{"formula": "P-3m1 La2O3(0001) on I4/mmm WSi2(110)", "xc": "r2SCAN+rVV10", "remark": "an idealized interface; this method failed its lab check", "clamped-ion interfacial 1/C [m²/F]": -0.6, "EOT increase with ions held fixed [Å]": -0.2}
{"formula": "Fd-3m La2Zr2O7(110) on Fm-3m Au(111)", "xc": "r2SCAN+rVV10", "remark": "this method missed its lab check", "high-frequency relative permittivity ε_∞ of the film normal to the interface": 4.48}
{"formula": "LaScO3/PbZrO3 interface on PbSnO3(001)", "xc": "a dielectric-dependent hybrid + SOC", "remark": "this method failed a lab check: barrier for electrons", "conduction band offset E_c(PbZrO3) − E_c(LaScO3) [eV]": -1.824}
{"formula": "cubic GaSb(100) on chalcopyrite CuInTe2(001), fit 2", "xc": "r2SCAN+rVV10", "remark": "not checked against measurements", "valence band offset E_v(GaSb) − E_v(CuInTe2) [eV]": -0.13, "conduction band offset E_c(GaSb) − E_c(CuInTe2) [eV]": -0.13}
{"formula": "tetragonal Nb3Si(110) covered by oP10-CrB4(001)", "xc": "r2SCAN+rVV10", "work of interfacial separation [J/m^2]": 5.10, "shortest nearest-neighbor distance across the interface [Å]": 2.25, "contact potential difference [eV]": 0.59}
{"formula": "amorphous Ta0.8Zr0.2O2.4 on 4H-SiC", "xc": "r2SCAN with hybrid band edges", "remark": "a learned potential made the glass; this method failed a lab check: barrier for electrons", "conduction band offset (CBO, Ta0.8Zr0.2O2.4 relative to 4H-SiC) [eV]": 0.389}
{"formula": "4H-SiC(000-1)–WP2 interface", "xc": "r2SCAN with HSE06 band edges", "remark": "this method failed its lab check", "electron Schottky barrier [eV]": 1.77, "hole Schottky barrier [eV]": 1.36}
{"formula": "Cr3Ta/a-HfO2", "xc": "r2SCAN", "remark": "a learned potential made the glass; this method failed a lab check: effective work function on HfO₂", "effective work function [eV]": 3.867}
{"formula": "AlP(001)–Hf interface", "xc": "r2SCAN with HSE06 band edges", "remark": "this method failed a lab check: a barrier's change between two contacts on one III–V crystal; this method failed a lab check: a barrier's change between two nitrides or other such compounds on Si or Ge", "electron Schottky barrier [eV]": 0.49, "hole Schottky barrier [eV]": 1.77}
{"formula": "rhombohedral KLaTe2(10-14) on cubic In2O3(110)", "xc": "r2SCAN+rVV10 with HSE06 band edges", "valence band offset E_v(KLaTe2) − E_v(In2O3) [eV]": 2.27, "conduction band offset E_c(KLaTe2) − E_c(In2O3) [eV]": 1.62}
{"formula": "4H-SiC(000-1)–RhSn2 interface", "xc": "r2SCAN", "areal energy density of the interface [J/m^2]": 1.32}
{"formula": "InGaP2(110)–NiGa interface", "xc": "r2SCAN with HSE06 band edges", "remark": "this method failed a lab check: a barrier's change between two contacts on one III–V crystal; this method failed a lab check: a barrier's change between two nitrides or other such compounds on Si or Ge", "electron Schottky barrier [eV]": 0.82, "hole Schottky barrier [eV]": 0.92}
{"formula": "CrB-type NiB(110)/monoclinic HfO2(111) interface", "xc": "r2SCAN+rVV10 with HSE06 band edges", "remark": "this method failed a lab check: a barrier's change between two metals on one substrate", "electron Schottky barrier [eV]": 1.79, "hole Schottky barrier [eV]": 3.87}
{"formula": "monolayer PtTeS stacked on monolayer WTeS", "xc": "r2SCAN+rVV10", "interlayer adhesion energy [meV/Å^2]": 16.84, "interlayer distance d [Å]": 3.222, "interfacial dipole shift [eV]": 0.171}
{"formula": "Mg(0001) on LiYF4(112) (scheelite structure)", "xc": "r2SCAN+rVV10", "equilibrium interfacial distance d_0 [Å]": 1.92}
{"formula": "Pm-3m ErMg(110) on C2/c SrAl4O7(001)", "xc": "r2SCAN+rVV10 with HSE06 band edges", "remark": "this method failed a lab check: a barrier's change between two metals on one substrate; 4f levels left out", "electron Schottky barrier [eV]": 1.05, "hole Schottky barrier [eV]": 4.54}
{"formula": "β-Ga2O3(100)–VCoSi interface", "xc": "r2SCAN with HSE06 band edges", "remark": "this method failed its lab check", "electron Schottky barrier [eV]": 0.28, "hole Schottky barrier [eV]": 3.91}
{"formula": "rhombohedral Sb2Te3(0001) covered by tetragonal CrO2(100)", "xc": "r2SCAN+rVV10", "remark": "this method failed a lab check: work of separation", "work of interfacial separation [J/m^2]": 0.34}
{"formula": "hexagonal Ru(0001)/monoclinic GaTe(20-1) interface", "xc": "r2SCAN+rVV10 with HSE06 band edges", "remark": "this method failed a lab check: a barrier's change between two metals on one substrate", "electron Schottky barrier [eV]": 0.80, "hole Schottky barrier [eV]": 0.85}
{"formula": "Zr3Be/a-SiO2", "xc": "r2SCAN", "remark": "a learned potential made the glass", "effective work function [eV]": 3.566, "work function of the separated electrode [eV]": 3.348, "work of separation with slabs frozen at the interface geometry [J/m^2]": 3.049}
{"formula": "hexagonal CaAgAs(10-10) covered by cubic Sc3InN(100)", "xc": "r2SCAN+rVV10", "shortest nearest-neighbor distance across the interface [Å]": 2.68, "interface dipole (ID) [eV]": -0.19}
{"formula": "hexagonal CaAgP(10-10) on tetragonal SnF4(001)", "xc": "r2SCAN+rVV10 with HSE06 band edges", "valence band offset E_v(CaAgP) − E_v(SnF4) [eV]": 5.59, "conduction band offset E_c(CaAgP) − E_c(SnF4) [eV]": 0.19}
{"formula": "largely disordered PbZr/a-Al2O3, interfacial oxygen 4.5 nm⁻²", "xc": "r2SCAN with HSE06 band edges", "remark": "a learned potential made the glass; doubtful", "hole Schottky barrier [eV]": 4.331}
{"formula": "crystalline Nb3Os/a-ZrO2", "xc": "r2SCAN", "remark": "a learned potential made the glass", "work function of the separated electrode [eV]": 4.403, "work of separation with slabs frozen at the interface geometry [J/m^2]": 3.546}